- Mn2CrS3 in No. 12: MACE-MPA-0 (machine-learned potential) G_Hill 30.90 GPa, isotropic Young's modulus in the Voigt–Reuss–Hill (VRH) scheme 76.09 GPa
- Sn (elemental tin) in No. 74, -3% biaxial strain in the (001) plane: DFT-PBEsol longest Sn bond length in the first coordination shell 3.446 Å, perpendicular strain ε_⊥ along the (001) normal 2.078 %
- PbBa3S4 in No. 221: B3LYP calculated smallest direct gap 2.842 eV
- NbBi in I41md, -0.8% biaxial strain in the (001) plane: PET-MAD-S 1.6 (machine-learned potential) strain energy per atom 2.160 meV atom⁻¹, avg. in-plane stress (+ = tension) -1.879 GPa
- NiPtGe2 in No. 31, -3% uniaxial strain along [010], other dimensions held: DFT-PBEsol average nearest-neighbour interatomic distance 2.398 Å, shortest bond length from Pt to its first coordination sphere 2.385 Å, longest Pt bond length in the first coordination shell 2.875 Å
- ScAlO3 (scandium orthoaluminate) in No. 140, at 16 GPa: DFT-PBEsol (remark: doubtful) harmonic average of the effective mass of holes over crystal directions 1.104 m_0
- Pt2GeSi in No. 26, -2% biaxial strain in the (001) plane: MACE-MPA-0 (machine-learned potential) strain energy per atom 9.038 meV atom⁻¹, avg. in-plane stress (+ = tension) -4.550 GPa
- ZnMg4O5 in No. 166: DFT-PBEsol a-axis length 2.988 Å, cell length c 36.52 Å, ρ_calc 4.279 g/cc, average nearest-neighbour interatomic distance 2.106 Å, shortest bond length from O to its first coordination sphere 2.093 Å, longest O bond length in the first coordination shell 2.136 Å